Simulation summary

With PET-OMAD-S (machine-learned potential), we obtain for ScBiTe [P4/nmm] a VRH shear modulus G of 29.07 GPa, an aggregate Young's modulus Y (VRH) of 75.53 GPa, a c$_{11}$ of 104.2 GPa, a c$_{12}$ of 68.56 GPa, a c$_{13}$ of 27.91 GPa and a c$_{33}$ of 110.8 GPa.
With MACE-MPA-0 (machine-learned potential), we obtain for Nb$_3$IrNi$_3$Si$_5$ [R3m] a VRH shear modulus G of 29.56 GPa, an aggregate Young's modulus Y (VRH) of 83.47 GPa, a c$_{11}$ of 194.2 GPa, a c$_{12}$ of 110.2 GPa, a c$_{13}$ of 149.9 GPa and a c$_{33}$ of 259.4 GPa.
With DFT-r2SCAN, we obtain for Nb$_2$Ir$_2$GaBi [I-42d] (on the lattice of Nb2Co2GaBi) a VRH shear modulus G of 86.15 GPa, an aggregate Young's modulus Y (VRH) of 237.5 GPa, a c$_{11}$ of 425.6 GPa, a c$_{12}$ of 275.3 GPa and a c$_{13}$ of 275.3 GPa.
Calculations on BaYFeNiO5 [P4mm] with PET-OMat-S (machine-learned potential) yield a VRH shear modulus G of 58.89 GPa, an aggregate Young's modulus Y (VRH) of 153.3 GPa, a c$_{11}$ of 226.3 GPa, a c$_{12}$ of 146.4 GPa, a c$_{13}$ of 68.08 GPa and a c$_{33}$ of 177.8 GPa.
Calculations on HfInSn [Cmcm] with PET-MAD-S 1.6 (machine-learned potential) yield a VRH shear modulus G of 49.04 GPa, an aggregate Young's modulus Y (VRH) of 123.2 GPa, a polycrystalline Poisson's ratio ν (Hill average) of 0.256, a longitudinal wave velocity of the polycrystalline aggregate of 3.813 km/s, a S-wave velocity of the polycrystalline material of 2.184 km/s and a Debye characteristic temperature from elastic data of 257.1 K.
Calculations on ZrS [P6$_3$mc] with GFN1-xTB (tight binding) yield a VRH shear modulus G of 27.25 GPa, an aggregate Young's modulus Y (VRH) of 69.64 GPa, a total energy with respect to the P4/nmm structure of -88.62 meV per atom, a polycrystalline Poisson's ratio ν (Hill average) of 0.278, a longitudinal wave velocity of the polycrystalline aggregate of 4.561 km/s and a S-wave velocity of the polycrystalline material of 2.531 km/s.
Calculations on Y8FeSb3Te4 [R-3m] with MACE-MPA-0 (machine-learned potential) yield a VRH shear modulus G of 31.05 GPa, an aggregate Young's modulus Y (VRH) of 78.37 GPa, a c$_{11}$ of 95.59 GPa, a c$_{12}$ of 31.76 GPa, a c$_{13}$ of 38.91 GPa and a c$_{33}$ of 83.72 GPa.
Calculations on MgAg$_2$HfSe$_4$ [I-4] with PET-OMat-S (machine-learned potential) yield a VRH shear modulus G of 11.41 GPa, an aggregate Young's modulus Y (VRH) of 31.57 GPa, a c$_{11}$ of 55.32 GPa, a c$_{12}$ of 39.59 GPa, a c$_{13}$ of 40.36 GPa and a c$_{33}$ of 56.55 GPa.
With DFT-PBEsol, we obtain for MgHgSn$_2$As$_4$ [I-4] a VRH shear modulus G of 22.03 GPa, an aggregate Young's modulus Y (VRH) of 58.05 GPa, a c$_{11}$ of 71.83 GPa, a c$_{12}$ of 44.44 GPa, a c$_{13}$ of 43.42 GPa and a c$_{33}$ of 70.73 GPa.
With DFT-PBEsol, we obtain for BaMgTe2 [P4/mmm] a VRH shear modulus G of 18.34 GPa, an aggregate Young's modulus Y (VRH) of 47.11 GPa, a c$_{11}$ of 60.92 GPa, a c$_{12}$ of 34.80 GPa, a c$_{13}$ of 13.20 GPa and a c$_{33}$ of 82.90 GPa.
Calculations on Hf2FeIr2NiAl2 [P-4m2] with PET-OMat-S (machine-learned potential) yield a VRH shear modulus G of 68.64 GPa, an aggregate Young's modulus Y (VRH) of 183.7 GPa, a c$_{11}$ of 291.0 GPa, a c$_{12}$ of 118.2 GPa, a c$_{13}$ of 156.8 GPa and a c$_{33}$ of 255.2 GPa.
Calculations on Al$_4$B$_3$P$_7$ [Imm2] with PET-OMat-S (machine-learned potential) yield a VRH shear modulus G of 68.18 GPa, an aggregate Young's modulus Y (VRH) of 168.3 GPa, a polycrystalline Poisson's ratio ν (Hill average) of 0.234, an empirically estimated Vickers hardness of 10.30 GPa, a longitudinal wave velocity of the polycrystalline aggregate of 8.775 km/s and a S-wave velocity of the polycrystalline material of 5.167 km/s.